compound; space group; case; theory; remark; electron affinity [eV]; experiment
ordered Ge0.875Si0.125(110); C2/m; 13.0 Å film, hydrogen-capped; HSE06@PBE; -; 3.59; -
Bi2Sb2SeS3Te2; Pm; 2D sheet, 1 layer; HSE06@PBE; doubtful; 4.44; -
AlN; -; 2D sheet; GGA-PBEsol; -; 2.44; -
Sn3SSeTe(11-20); P3m1; 4.2 Å film; r²SCAN; -; 3.60; -
NaYF4; -; (11-20) film, about 8 Å thick ({110} on the underlying cubic axes); GGA-PBE; -; 1.14; -
tetragonal rutile SnO2(001); -; 4.9 Å film; DFT-LDA; -; 6.11; SnO2 (P42/mnm): electron affinity 4.45 eV
SnBiSbTe4; -; 2D sheet; GGA-PBEsol; -; 4.44; -
ordered Mg0.5Zn0.5O(100); Pmn21; 5.0 Å film; GGA-PBE; -; 3.45; -
PbO; P4/nmm; 2D sheet, 2 layers; r²SCAN+rVV10; -; 2.22; -
MoSeTe; R3m; 2D sheet, 2 layers; r²SCAN; doubtful; 4.94; -
ordered In0.5Ga0.5Se; Cm; 2D sheet, 1 layer; r²SCAN+D3(BJ); doubtful; 4.08; -
rucklidgeite (PbBi2Te4); -; 2D sheet, 1 layer; r²SCAN; -; 4.27; -
PbSnSTe; R3m; (11-20) surface, 6.6 Å film; GGA-PBE; -; 3.98; -
CeZrO2S2; R3m; sheet, 1 layer; HSE; doubtful; 5.49; -
ZrO2; Pca21; (010) surface, 5.1 Å film; HSE06@PBE; -; 3.37; ZrO2 (phase not stated): electron affinity 2.5 eV
3C-SiC(110); F-43m; 7.8 Å film, hydrogen-capped; GGA-PBE; -; 3.03; -
ordered In0.5Al0.5N(110); I-42d; 5.0 Å film; HSE06@PBE; -; 4.14; -
Sr2FeH6(111); Fm-3m; 17.2 Å film; GGA-PBEsol; doubtful; 1.22; -
zinc-blende CdS(110); -; 8.4 Å film; GGA-PBE; -; 4.35; CdS (P63mc): electron affinity 4.5 eV
ordered Hf0.5Zr0.5S2; C2/m; 2D sheet, 2 layers; r²SCAN+D3(BJ); -; 5.24; -
In3AsSb2(010); Imm2; 6.9 Å film; r²SCAN; -; 4.39; -
t-HfO2(100); -; 3.6 Å film; DFT-LDA; -; 2.65; HfO2 (phase not stated): electron affinity 2.5 eV
CdPbSeTe(11-20); P3m1; 11.6 Å film; optB88-vdW; -; 3.88; -
CsCuO; Cmcm; (100) surface, 11.8 Å film; GGA-PBEsol; -; 1.43; -
SnGe2Se3; Cm; (010) surface, 4.0 Å film; DFT-LDA; -; 4.11; -
PbSnSeTe; R3m; (11-20) surface, 8.8 Å film; HSEsol; -; 3.76; -
In4TeSeS2; Cm; 2D sheet, 2 layers; DFT-LDA; doubtful; 4.68; -
hexagonal LaCl3; P63/m; (0001) surface, 8.7 Å film; GGA-PBE; -; 3.57; -
Cd2AsCl(11-20); R3m; 4.4 Å film; PBE+D3(BJ); -; 3.68; -
α-quartz GeO2; P3121; (0001) surface, 9.5 Å film; GGA-PBEsol; -; 4.90; -
c-Si(001); -; 13.7 Å film, hydrogen-capped; HSE06@PBE; -; 3.61; -
Cd2ZnSe3; I-4m2; (100) surface, 8.5 Å film; HSE06@PBE; -; 4.08; -